DFT-LDA run on RuCo2Ag in P3m1, (11-20) slab, slab thickness = 3.9 Å finished: DOS near EF (about ±0.2 eV) = 1.490 states/eV per atom, spin polarisation near the Fermi level = -36.03 %, largest atomic spin magnetic moment = 1.908 μ_B
GAM run on Cd2Zn3Se5 in I-4m2, (100) surface, 8.2 Å film finished: EA = 4.0 eV
DFT (PBEsol) run on Mg5Ga4Al4 in I4/m finished: DOS near EF (about ±0.4 eV) = 0.370 states/eV per atom, Hill shear modulus = 24.19 GPa, Young's modulus (Voigt–Reuss–Hill average) = 63.59 GPa, elastic modulus C11 = 86.01 GPa, elastic modulus C12 = 44.32 GPa, elastic modulus C13 = 36.67 GPa
DFT (PBEsol) run on Ca2MgAu in P4/mmm finished: average band velocity magnitude at EF = 4.758 10⁵ m/s, Hill shear modulus = 17.99 GPa, Young's modulus (Voigt–Reuss–Hill average) = 45.88 GPa, elastic modulus C11 = 65.28 GPa, elastic modulus C12 = 23.28 GPa, elastic modulus C13 = 27.46 GPa
r2SCAN meta-GGA run on BiTlF6 in R-3, Pb_Bi, sublattice concentration 1/4 finished: substitution energy E_sub = 1.6 eV
HSE06 hybrid DFT run on hcp calcium in P63/mmc, (0001) slab, slab thickness = 19.2 Å finished: workfunction = 3.1 eV; vs lab value: Ca (Fm-3m): work function 2.9 eV (approximate)
WC run on MoGeSi in P4/mmm finished: DOS near EF (about ±0.4 eV) = 0.190 states/eV per atom
PET-MAD-S 1.6+D3(BJ) (machine-learned potential) run on Hf2Sn3S9Se in Cm finished: Hill shear modulus = 21.58 GPa, Young's modulus (Voigt–Reuss–Hill average) = 53.93 GPa, polycrystalline Poisson's ratio ν (Hill average) = 0.250
HSE06 hybrid DFT run on Ag4Cu in Pmmm finished: DOS near EF (about ±0.2 eV) = 0.221 states/eV per atom
HISS run on ZrAu2 in I4/mmm, (100) slab, slab thickness = 5.3 Å finished: theoretical energy gap = 0.0 eV
WC run on YZr3 in P63/mmc (remark: doubtful: it includes the strain energy of another functional's geometry) finished: ΔEf = 0.1 eV per atom
r2SCAN+D3(BJ) run on hexagonal gallium(II) sulfide, Sb_S, sublattice concentration 1/16 (remark: doubtful) finished: total spin magnetic moment of the cell = 0.435 μ_B, largest atomic spin magnetic moment = 0.120 μ_B
DFT (PBEsol) run on CoAl5 in P-3m1, Pb_Al (site 2 of 3), sublattice concentration 1/20 finished: substitution energy E_sub = 2.1 eV
N12 run on Ba2Ag in I4/mmm, (110) slab, slab thickness = 11.5 Å finished: DOS near EF (about ±0.2 eV) = 1.170 states/eV per atom
DFT (PBEsol) run on La5Pd2Au in I4/mcm, Au_La[0] (14-fold site), simulation box of 32 atoms finished: DOS near EF (about ±0.4 eV) = 1.108 states/eV per atom
DFT (PBEsol) run on PtB, (11-20) film, about 9 Å thick, with Ag for the outermost Pt finished: average nearest-neighbor distance = 1.980 Å, height difference Δz between the highest and lowest atoms = 8.201 Å, substituent–host NN distance in the slab = 2.290 Å